Calculated properties

## NiAuIn2 (P-3m1), (11-20) surface, 4.2 Å film
AM05 results
remark: doubtful: it includes the strain energy of another functional's geometry
surface energy: 1.09 J/m2

## TiSTe (P2/m), 2D form, 2 layers
r2SCAN+D3(BJ) results
work function: 5.19 eV

## Co2AgCu2Al5 (Cm), (010) surface, 4.0 Å film
PET-OMat-S (machine-learned potential) results
surface energy: 1.34 J/m2

## VW (111) surface (Fd-3m), 14.1 Å film
AM05 results
computed band gap: 0.00 eV

## LiZrRhPb (F-43m)
r2SCAN+SOC results
hole mass (harmonic mean over directions): 0.896 m_e

## InSbGeTe4, Ni at the In position in a sheet, 1 in 4
HSE06 hybrid DFT results
computed widest gap near the Fermi level: 0.406 eV
computed gap between filled and empty levels: 0.000 eV
largest spin moment on one atom: 1.128 μB

## BaGeP2 (I-42d), neutral Ge antisite on the P site, 32-atom cell, from the pure elements
DFT (PBEsol) results
formation energy: 1.11 eV

## ordered Hf0.75Zr0.25Fe (110) surface (P4/mmm), 11.0 Å film
DFT (PBEsol) results
density of states within about 0.2 eV of the Fermi level: 0.937 states/eV per atom

## In6N5As (P3m1), neutral N vacancy (site 2 of 5), 36-atom cell, from the pure elements
TM results
remark: doubtful: it includes the strain energy of another functional's geometry
formation energy: 1.63 eV

## MnNi14As (P4/mmm)
r2SCAN+rVV10 results
density of states within about 0.4 eV of the Fermi level: 1.000 states/eV per atom
spin polarisation near the Fermi level: -64.42 %
largest spin moment on one atom: 3.630 μB

## SrCa5Ga4P8 (C2)
HSE06 hybrid DFT results
computed band gap: 1.69 eV

## Ti2FeIr (Fm-3m)
r2SCAN+rVV10 results
density of states within about 0.4 eV of the Fermi level: 0.511 states/eV per atom
spin polarisation near the Fermi level: 38.54 %
largest spin moment on one atom: 1.944 μB

## La6BiSe5 (C2/m)
DFT (PBEsol) results
density of states within about 0.4 eV of the Fermi level: 0.577 states/eV per atom

## LaRh2B2N (I4/mmm), S at the N position, 1 in 5
HSE06 hybrid DFT results
substitution energy: 0.86 eV

## CaZn2P2 (10-11) surface (P-3m1), 12.3 Å film
HSE06@PBE results
computed smallest direct gap: 1.845 eV

## Cu3S2Cl2 (I213)
v2-sregTM results
density of states within about 0.4 eV of the Fermi level: 0.836 states/eV per atom

## Bi3As5Te6 (Pm)
r2SCAN meta-GGA results
mean distance from Bi to its 3 nearest neighbours: 2.904 Å

## Rh5Pt3 (P4/mmm)
PET-OMAD-S (machine-learned potential) results
lowest optical phonon at the zone centre (negative if imaginary): 63.35 cm⁻¹

## Mn2ZrWO8 (100) surface (Cmmm), 9.7 Å film
HISS results
remark: not the ground state
net magnetic moment: 0.67 μB/atom

## GaAl5 (P-6m2), Sn at the Ga position, 1 in 4
HSE06 hybrid DFT results
remark: doubtful: it includes the strain energy of another functional's geometry
substitution energy: 0.67 eV

## ZrSnS2Se2 (Cc), neutral Se vacancy (next to 2 Sn and 1 Zr), 24-atom cell, from the pure elements
DFT-LDA results
remark: doubtful: it includes the strain energy of another functional's geometry
formation energy: 0.92 eV

## La2FePdO6 (R-3), Pt at the Pd position, 1 in 4
DFT (PBEsol) results
remark: not the ground state
density of states within about 0.4 eV of the Fermi level: 0.308 states/eV per atom
spin polarisation near the Fermi level: -54.74 %
net spin moment of the cell: 15.28 μB
largest spin moment on one atom: 3.184 μB

## Au6InSb (P-6m2)
r2SCAN meta-GGA results
remark: doubtful: it relaxed to a cell whose proportions differ from the given one's by over 8%
formation energy: -0.01 eV/atom

## VGe (P213)
r2SCAN meta-GGA results
density of states within about 0.2 eV of the Fermi level: 0.489 states/eV per atom